Simulation summary

anatase-type SnO2 (I41/amd)
functional: GGA-PBE
average electron effective mass: 0.22 mₑ
experiment: SnO2 (P42/mnm): electron mass = 0.3 m_e (density-of-states)

In4Se3S (P3m1)
functional: PBEsol+D3(BJ)
calculated band-gap energy: 0.42 eV

In3As2Sb (P1)
functional: PET-OMat-S+D3(BJ) (machine-learned potential)
bulk modulus: 49 GPa

ScYAl2N4 (Pm)
functional: PET-OMat-S (machine-learned potential)
arithmetic mean of the Voigt and Reuss shear moduli: 50.77 GPa
Hill Young's modulus EH: 136.0 GPa
Poisson's ratio from the Hill-averaged bulk and shear moduli: 0.340
polycrystalline longitudinal elastic wave velocity vl: 7.469 km/s
transverse elastic wave velocity in the polycrystal: 3.680 km/s
Debye characteristic temperature from elastic data: 516.6 K